Computed values

Formula	System	Theory	Remark	Result
gallium zinc oxide (amorphous, 1 Ga per 2 Zn)	O atom (of a hydroxyl; neighbours Zn at 1.87 Å (which has 4 O), Zn at 1.93 Å (4 O); H at 0.972 Å; 0.97 Å from the defect) at interstitial H (charge +1; as a hydroxyl; nearest metals Zn at 2.4 Å, Zn at 2.5 Å, Ga at 2.6 Å, Zn at 2.7 Å and Ga at 3.4 Å), 1 eV broadening, energy scale calibrated to ZnO's measured peak	LAK with a full core hole on r2SCAN geometries	such values missed their lab check; a learned potential made the glass; includes a lasting rearrangement of the glass	O K-edge absorption threshold (taken at a cross-section of 0.25 Mb) 533.46 eV; O K-edge absorption centroid position in the 528–548 eV window 539.54 eV; energy of the absorption maximum in the single-peaked O K-edge spectrum 537.8 eV
amorphous 3:2:1 indium-gallium-zinc oxide	O atom (neighbours Ga at 1.94 Å (which has 4 O), In at 2.13 Å (5 O), In at 2.17 Å (4 O), In at 2.24 Å (6 O)), defect-free, quenched sample 2, 1 eV broadening, energy scale calibrated to ZnO's measured peak	r2SCAN with a full core hole	such values missed their lab check; a learned potential made the glass	O K-edge absorption threshold (taken at a cross-section of 0.25 Mb) 532.31 eV; O K-edge absorption centroid position in the 528–548 eV window 538.34 eV; location of the 1st of 3 maxima in the O K-edge absorption cross-section 533.7 eV; photon energy of O K-edge absorption peak 2 of 3 537.5 eV; O K-edge absorption peak energy (3rd of 3 peaks) 544.8 eV
amorphous InGaZnO4 (cooled at 3 K/ps)	O atom (neighbours Ga at 1.93 Å (which has 5 O), Ga at 1.99 Å (5 O), In at 2.26 Å (6 O), In at 2.27 Å (6 O); 1.67 Å from the defect) at an O vacancy (charge +2; the missing O was bonded to 3 Ga; nearest metals Ga at 1.6 Å, Ga at 2.1 Å, Ga at 2.7 Å, Ga at 2.7 Å and In at 3.2 Å), 1 eV broadening, energy scale calibrated to ZnO's measured peak	r2SCAN with half a core hole	such values missed their lab check; a learned potential made the glass; includes a lasting rearrangement of the glass	O K-edge absorption threshold (taken at a cross-section of 0.25 Mb) 532.14 eV; O K-edge absorption centroid position in the 528–548 eV window 539.16 eV; location of the 1st of 2 maxima in the O K-edge absorption cross-section 534.0 eV; photon energy of O K-edge absorption peak 2 of 2 540.9 eV
amorphous 1:1:2 indium-gallium-zinc oxide	random O atom, defect-free	r2SCAN with half a core hole	such values missed their lab check; a learned potential made the glass	O K-edge onset (σ = 0.25 Mb, 1 eV broadening, calibrated to expt. ZnO peak, avg. of 64 sites) 532.01 eV; minimum O K-edge absorption onset over 64 sites (cross-section threshold 0.25 Mb, 1 eV broadening, calibrated to the measured ZnO peak) 530.73 eV; max E_onset of the O K edge (64 sites, σ_abs = 0.25 Mb, broadening 1 eV, aligned to exp. ZnO peak) 533.12 eV; O K-edge onset std. dev. (1σ, 64 sites) 0.55 eV; mean O K-edge leading-edge position at 0.25 Mb for the 5 sites with 2 Ga and 1 Zn in the first coordination shell (1 eV broadening, calibrated to the experimental ZnO peak position) 532.72 eV
indium gallium oxide (amorphous, 1 In per 5 Ga)	O atom (of a hydroxyl; neighbours Ga at 1.87 Å (which has 4 O), Ga at 1.99 Å (5 O); H at 0.969 Å; 0.97 Å from the defect) at interstitial H (charge +1; as a hydroxyl; nearest metals Ga at 2.4 Å, Ga at 2.5 Å, Ga at 2.6 Å, Ga at 3.0 Å and Ga at 3.4 Å), 1 eV broadening, energy scale calibrated to ZnO's measured peak	r2SCAN with a full core hole	such values missed their lab check; a learned potential made the glass	O K-edge absorption threshold (taken at a cross-section of 0.25 Mb) 534.26 eV; O K-edge absorption centroid position in the 528–548 eV window 539.79 eV; location of the 1st of 2 maxima in the O K-edge absorption cross-section 536.2 eV; photon energy of O K-edge absorption peak 2 of 2 540.6 eV
amorphous In-Ga oxide (In:Ga = 2:1)	O atom (neighbours In at 2.08 Å (which has 5 O), In at 2.09 Å (5 O), In at 2.24 Å (6 O); 2.63 Å from the defect) at an O vacancy (charge +2; the missing O was bonded to 2 In and 1 Ga; nearest metals Ga at 2.1 Å, In at 2.3 Å, In at 2.4 Å, In at 3.4 Å and In at 3.6 Å), 1 eV broadening, energy scale calibrated to ZnO's measured peak	r2SCAN with half a core hole	such values missed their lab check; a learned potential made the glass	O K-edge absorption threshold (taken at a cross-section of 0.25 Mb) 530.81 eV; O K-edge absorption centroid position in the 528–548 eV window 538.14 eV; location of the 1st of 4 maxima in the O K-edge absorption cross-section 533.3 eV; photon energy of O K-edge absorption peak 2 of 4 538.3 eV; O K-edge absorption peak energy (3rd of 4 peaks) 543.3 eV; E_peak (O K-edge XAS, peak 4 of 4) 546.7 eV
indium gallium oxide (amorphous, 3 In per 1 Ga)	O atom (neighbours Ga at 1.92 Å (which has 6 O), In at 2.13 Å (6 O), In at 2.20 Å (6 O), In at 2.23 Å (5 O)), defect-free, quenched sample 6, 1 eV broadening, energy scale calibrated to ZnO's measured peak	LAK with a full core hole on r2SCAN geometries	such values missed their lab check; a learned potential made the glass	O K-edge absorption threshold (taken at a cross-section of 0.25 Mb) 531.98 eV; O K-edge absorption centroid position in the 528–548 eV window 539.03 eV; location of the 1st of 2 maxima in the O K-edge absorption cross-section 535.0 eV; photon energy of O K-edge absorption peak 2 of 2 541.3 eV
amorphous 2:1:2 indium-gallium-zinc oxide	O atom (neighbours Zn at 1.96 Å (which has 4 O), Zn at 1.97 Å (5 O), In at 2.14 Å (5 O), In at 2.15 Å (6 O)), defect-free, quenched sample 7, 1 eV broadening, energy scale calibrated to ZnO's measured peak	r2SCAN with a full core hole	such values missed their lab check; a learned potential made the glass	O K-edge absorption threshold (taken at a cross-section of 0.25 Mb) 532.08 eV; O K-edge absorption centroid position in the 528–548 eV window 538.80 eV; location of the 1st of 4 maxima in the O K-edge absorption cross-section 533.3 eV; photon energy of O K-edge absorption peak 2 of 4 535.5 eV; O K-edge absorption peak energy (3rd of 4 peaks) 538.3 eV; E_peak (O K-edge XAS, peak 4 of 4) 546.1 eV
gallium zinc oxide (amorphous, 5 Ga per 1 Zn)	O atom (neighbours Ga at 1.89 Å (which has 6 O), Ga at 1.89 Å (4 O), Ga at 1.94 Å (4 O)), defect-free, quenched sample 6, 1 eV broadening, energy scale calibrated to ZnO's measured peak	r2SCAN with a full core hole	such values missed their lab check; a learned potential made the glass	O K-edge absorption threshold (taken at a cross-section of 0.25 Mb) 532.40 eV; O K-edge absorption centroid position in the 528–548 eV window 538.99 eV; location of the 1st of 3 maxima in the O K-edge absorption cross-section 535.5 eV; photon energy of O K-edge absorption peak 2 of 3 542.5 eV; O K-edge absorption peak energy (3rd of 3 peaks) 546.9 eV
amorphous 2:2:1 indium-gallium-zinc oxide	O atom (neighbours Zn at 1.99 Å (which has 4 O), In at 2.12 Å (5 O), In at 2.21 Å (5 O), In at 2.25 Å (6 O)), defect-free, quenched sample 5, 1 eV broadening, energy scale calibrated to ZnO's measured peak	r2SCAN with a full core hole	such values missed their lab check; a learned potential made the glass	O K-edge absorption threshold (taken at a cross-section of 0.25 Mb) 531.94 eV; O K-edge absorption centroid position in the 528–548 eV window 538.06 eV; location of the 1st of 3 maxima in the O K-edge absorption cross-section 533.7 eV; photon energy of O K-edge absorption peak 2 of 3 536.8 eV; O K-edge absorption peak energy (3rd of 3 peaks) 540.1 eV
gallium zinc oxide (amorphous, 1 Ga per 1 Zn)	O atom (neighbours Ga at 1.87 Å (which has 4 O), Ga at 1.93 Å (3 O), Zn at 2.10 Å (4 O); 2.94 Å from the defect) at an O vacancy (charge 0; the missing O was bonded to 2 Ga and 1 Zn; nearest metals Ga at 1.2 Å, Ga at 1.6 Å, Zn at 2.1 Å, Zn at 2.8 Å and Ga at 3.2 Å), 1 eV broadening, energy scale calibrated to ZnO's measured peak	r2SCAN with a full core hole	such values missed their lab check; a learned potential made the glass	O K-edge absorption threshold (taken at a cross-section of 0.25 Mb) 532.25 eV; O K-edge absorption centroid position in the 528–548 eV window 538.46 eV; location of the 1st of 3 maxima in the O K-edge absorption cross-section 534.7 eV; photon energy of O K-edge absorption peak 2 of 3 537.7 eV; O K-edge absorption peak energy (3rd of 3 peaks) 539.5 eV
indium gallium oxide (amorphous, 1 In per 2 Ga)	O atom (neighbours Ga at 1.81 Å (which has 4 O), Ga at 1.83 Å (4 O), In at 2.21 Å (5 O)), defect-free, quenched sample 3, 1 eV broadening, energy scale calibrated to ZnO's measured peak	r2SCAN with half a core hole	such values missed their lab check; a learned potential made the glass	O K-edge absorption threshold (taken at a cross-section of 0.25 Mb) 532.93 eV; O K-edge absorption centroid position in the 528–548 eV window 539.06 eV; location of the 1st of 3 maxima in the O K-edge absorption cross-section 535.5 eV; photon energy of O K-edge absorption peak 2 of 3 539.4 eV; O K-edge absorption peak energy (3rd of 3 peaks) 547.2 eV
indium zinc oxide (amorphous, 1 In per 2 Zn)	O atom (neighbours Zn at 1.90 Å (which has 4 O), Zn at 1.98 Å (4 O), Zn at 2.22 Å (4 O), In at 2.32 Å (6 O)), defect-free, quenched sample 7, 1 eV broadening, energy scale calibrated to ZnO's measured peak	r2SCAN with half a core hole	such values missed their lab check; a learned potential made the glass	O K-edge absorption threshold (taken at a cross-section of 0.25 Mb) 531.47 eV; O K-edge absorption centroid position in the 528–548 eV window 538.34 eV; location of the 1st of 3 maxima in the O K-edge absorption cross-section 534.1 eV; photon energy of O K-edge absorption peak 2 of 3 537.8 eV; O K-edge absorption peak energy (3rd of 3 peaks) 546.1 eV
amorphous 1:4:1 indium-gallium-zinc oxide	O atom (neighbours Ga at 1.86 Å (which has 4 O), Ga at 1.91 Å (5 O), In at 2.17 Å (5 O)), defect-free, quenched sample 3, 1 eV broadening, energy scale calibrated to ZnO's measured peak	r2SCAN with half a core hole	such values missed their lab check; a learned potential made the glass	O K-edge absorption threshold (taken at a cross-section of 0.25 Mb) 531.99 eV; O K-edge absorption centroid position in the 528–548 eV window 539.18 eV; location of the 1st of 3 maxima in the O K-edge absorption cross-section 535.2 eV; photon energy of O K-edge absorption peak 2 of 3 540.8 eV; O K-edge absorption peak energy (3rd of 3 peaks) 545.7 eV
amorphous 2:1:1 indium-gallium-zinc oxide	O atom (neighbours Zn at 1.89 Å (which has 3 O), Zn at 1.99 Å (4 O), In at 2.16 Å (4 O), In at 2.28 Å (6 O); 2.69 Å from the defect) at an O vacancy (charge 0; the missing O was bonded to 2 In and 2 Zn; nearest metals Zn at 1.6 Å, In at 1.9 Å, In at 2.2 Å, Zn at 2.4 Å and In at 3.5 Å), 1 eV broadening, energy scale calibrated to ZnO's measured peak	r2SCAN with half a core hole	such values missed their lab check; a learned potential made the glass	O K-edge absorption threshold (taken at a cross-section of 0.25 Mb) 531.17 eV; O K-edge absorption centroid position in the 528–548 eV window 538.35 eV; location of the 1st of 3 maxima in the O K-edge absorption cross-section 534.7 eV; photon energy of O K-edge absorption peak 2 of 3 538.6 eV; O K-edge absorption peak energy (3rd of 3 peaks) 547.1 eV
amorphous In-Ga-Zn oxide (In:Ga:Zn = 4:1:1)	O atom (of a hydroxyl; neighbours Zn at 2.12 Å (which has 5 O), In at 2.18 Å (5 O), In at 2.34 Å (6 O); H at 0.987 Å; 0.99 Å from the defect) at interstitial H (charge +1; as a hydroxyl; nearest metals In at 2.5 Å, Zn at 2.5 Å, In at 2.6 Å, In at 2.8 Å and In at 3.0 Å), 1 eV broadening, energy scale calibrated to ZnO's measured peak	LAK with a full core hole on r2SCAN geometries	such values missed their lab check; a learned potential made the glass	O K-edge absorption threshold (taken at a cross-section of 0.25 Mb) 533.34 eV; O K-edge absorption centroid position in the 528–548 eV window 539.01 eV; location of the 1st of 2 maxima in the O K-edge absorption cross-section 536.1 eV; photon energy of O K-edge absorption peak 2 of 2 537.8 eV
amorphous In-Zn oxide (In:Zn = 1:5)	O atom (neighbours Zn at 1.94 Å (which has 4 O), Zn at 1.95 Å (4 O), In at 2.11 Å (5 O); 3.9 Å from the defect) at an O vacancy (charge 0; the missing O was bonded to 1 In and 3 Zn; nearest metals Zn at 1.6 Å, Zn at 2.1 Å, Zn at 2.3 Å, In at 2.6 Å and Zn at 3.3 Å), 1 eV broadening, energy scale calibrated to ZnO's measured peak	LAK with a full core hole on r2SCAN geometries	such values missed their lab check; a learned potential made the glass	O K-edge absorption threshold (taken at a cross-section of 0.25 Mb) 531.03 eV; O K-edge absorption centroid position in the 528–548 eV window 538.42 eV; location of the 1st of 3 maxima in the O K-edge absorption cross-section 534.3 eV; photon energy of O K-edge absorption peak 2 of 3 537.6 eV; O K-edge absorption peak energy (3rd of 3 peaks) 543.4 eV
amorphous 1:2:1 indium-gallium-zinc oxide	O atom (neighbours Ga at 1.84 Å (which has 4 O), Ga at 1.90 Å (5 O), In at 2.39 Å (5 O)), defect-free, quenched sample 6, 1 eV broadening, energy scale calibrated to ZnO's measured peak	r2SCAN with half a core hole	such values missed their lab check; a learned potential made the glass	O K-edge absorption threshold (taken at a cross-section of 0.25 Mb) 531.65 eV; O K-edge absorption centroid position in the 528–548 eV window 538.62 eV; location of the 1st of 2 maxima in the O K-edge absorption cross-section 535.6 eV; photon energy of O K-edge absorption peak 2 of 2 543.3 eV
amorphous 4:2:3 indium-gallium-zinc oxide	O atom (neighbours Zn at 1.94 Å (which has 4 O), Zn at 2.06 Å (4 O), In at 2.15 Å (5 O), In at 2.21 Å (5 O)), defect-free, quenched sample 5, 1 eV broadening, energy scale calibrated to ZnO's measured peak	r2SCAN with a full core hole	such values missed their lab check; a learned potential made the glass	O K-edge absorption threshold (taken at a cross-section of 0.25 Mb) 531.50 eV; O K-edge absorption centroid position in the 528–548 eV window 538.54 eV; location of the 1st of 5 maxima in the O K-edge absorption cross-section 533.7 eV; photon energy of O K-edge absorption peak 2 of 5 535.4 eV; O K-edge absorption peak energy (3rd of 5 peaks) 537.5 eV; E_peak (O K-edge XAS, peak 4 of 5) 541.9 eV
amorphous 1:3:2 indium-gallium-zinc oxide	O atom (neighbours Ga at 1.82 Å (which has 4 O), Ga at 1.89 Å (5 O), Zn at 1.97 Å (5 O)), defect-free, quenched sample 6, 1 eV broadening, energy scale calibrated to ZnO's measured peak	r2SCAN with half a core hole	such values missed their lab check; a learned potential made the glass	O K-edge absorption threshold (taken at a cross-section of 0.25 Mb) 532.48 eV; O K-edge absorption centroid position in the 528–548 eV window 539.52 eV; location of the 1st of 2 maxima in the O K-edge absorption cross-section 534.8 eV; photon energy of O K-edge absorption peak 2 of 2 542.8 eV
amorphous Ga2O3	O atom (neighbours Ga at 1.79 Å (which has 4 O), Ga at 1.82 Å (5 O)), defect-free, quenched sample 6, 1 eV broadening, energy scale calibrated to ZnO's measured peak	r2SCAN with a full core hole	such values missed their lab check; a learned potential made the glass	O K-edge absorption threshold (taken at a cross-section of 0.25 Mb) 531.83 eV; O K-edge absorption centroid position in the 528–548 eV window 538.56 eV; location of the 1st of 2 maxima in the O K-edge absorption cross-section 536.4 eV; photon energy of O K-edge absorption peak 2 of 2 538.6 eV
amorphous In-Ga-Zn oxide (In:Ga:Zn = 1:3:6)	O atom (neighbours Ga at 1.84 Å (which has 4 O), Zn at 1.95 Å (4 O), Zn at 1.97 Å (5 O), Zn at 2.35 Å (5 O)), defect-free, quenched sample 5, 1 eV broadening, energy scale calibrated to ZnO's measured peak	r2SCAN with half a core hole	such values missed their lab check; a learned potential made the glass	O K-edge absorption threshold (taken at a cross-section of 0.25 Mb) 532.67 eV; O K-edge absorption centroid position in the 528–548 eV window 538.76 eV; location of the 1st of 3 maxima in the O K-edge absorption cross-section 536.1 eV; photon energy of O K-edge absorption peak 2 of 3 542.4 eV; O K-edge absorption peak energy (3rd of 3 peaks) 545.8 eV
gallium zinc oxide (amorphous, 1 Ga per 5 Zn)	O atom (neighbours Ga at 1.84 Å (which has 4 O), Zn at 1.99 Å (5 O), Zn at 1.99 Å (4 O), Zn at 2.11 Å (5 O)), defect-free, quenched sample 3, 1 eV broadening, energy scale calibrated to ZnO's measured peak	LAK with a full core hole on r2SCAN geometries	such values missed their lab check; a learned potential made the glass	O K-edge absorption threshold (taken at a cross-section of 0.25 Mb) 532.41 eV; O K-edge absorption centroid position in the 528–548 eV window 538.75 eV; location of the 1st of 3 maxima in the O K-edge absorption cross-section 534.6 eV; photon energy of O K-edge absorption peak 2 of 3 540.8 eV; O K-edge absorption peak energy (3rd of 3 peaks) 546.8 eV